Simulation summary

Crystal & Space group & System & Functional & Remark & Result \\
\hline
amorphous Si3N4 surface with 4.3 NH2 nm⁻² and 4.3 NH nm⁻² & - & reaction N-H* + MoO2(acac)2 → N-MoO2(acac)* + Hacac (MoO2(acac)2 = bis(acetylacetonato)dioxomolybdenum), 2.33 nm² cell & HSE06-D3(BJ)//r2SCAN+rVV10 & not checked against measurements; its edge-sharing tetrahedra may be unusually reactive; one patch of a glass that a learned potential made; the slab has a lower form & E(adsorbed products) − E(separated reactants) -1.06 eV; reaction energy including product desorption, relative to the separated reactants -0.38 eV; energy of desorption of the volatile product 0.69 eV \\
amorphous multicomponent oxide with In, Ga and Zn cations in a mole ratio of 2:1:2 & - & In atom (bonded to 5 O; 3.41 Å from the defect) at interstitial H (charge +1; as a hydroxyl; nearest metals In at 2.5 Å, Zn at 2.7 Å, In at 2.8 Å, Ga at 2.9 Å and In at 3.1 Å) & r²SCAN & such values missed their lab check, which had only other elements; a learned potential made the glass & ¹¹⁵In quadrupole coupling C_Q (eQV_zz/h) 181 MHz; asymmetry parameter of the nuclear quadrupole interaction 0.57 \\
Cu2As & P4/nmm, #129 & r2SCAN structure & PBEsol + Boltzmann transport with a constant mean free path & the same calculation in r2SCAN missed its lab check & ordinary Hall coefficient R_0 at 295 K in a weak field parallel to a (negative for electron-like carriers) 0.291 ×10⁻¹⁰ m³/C; low-field ordinary Hall coeff. (295 K, B ∥ c, n-type negative) 1.71 ×10⁻¹⁰ m³/C; direction-averaged ordinary low-field Hall coefficient R_H at 295 K (negative for electrons) 0.764 ×10⁻¹⁰ m³/C \\
amorphous InGaZnO4 & - & O atom (bonded to 1 In, 1 Ga and 1 Zn at 1.83 to 2.17 Å) (the higher in coupling of 2 such), defect-free, quenched sample 4 & HSE06 on r2SCAN geometries & such values missed their lab check; a learned potential made the glass & electric quadrupole coupling constant C_Q of the O-17 nucleus 5.58 MHz \\
gas-phase dissociation SiH2(iPr)⁺ → SiH2 + iPr⁺ & - & - & ωB97M-V//ωB97X-D3(BJ) & not checked against measurements & E_diss at 0 K 2.74 eV \\
interstitial carbon impurity just beneath the (111) face of palladium & - & 1.7 C atoms/nm², most stable site up to 2.15 Å deep & r2SCAN+rVV10 on rescaled rev-vdW-DF2 geometries & the same calculation in rev-vdW-DF2 missed its lab check on pure metals & energy of absorption of carbon with respect to gaseous CH4 minus 2 H2 (negative when exothermic) 1.26 eV; energy difference ΔE with respect to C at the surface adsorption site -0.68 eV \\
ZrO2 + 6.25 at.% Gd (cation basis), orthorhombic Pbca, antipolar, with 1.56% of O sites empty to balance the dopant charge & - & clamped to the polar phase's (001) plane at +2% biaxial strain, in its own lowest orientation, one quasi-random Zr30Gd2O63 cell & HSE06 on r2SCAN+rVV10 geometries & not checked against measurements; 4f levels left out & calculated bandgap energy (counting any defect levels) 4.97 eV \\
Li–Ba pair (neutral atoms, isolated) & - & lowest electronic state found, relative to the separate atoms & scalar-relativistic CCSD(T) & not checked against measurements; less sure, as one determinant describes the pair poorly & interaction energy at a separation of 0.5 Å 406.8 eV \\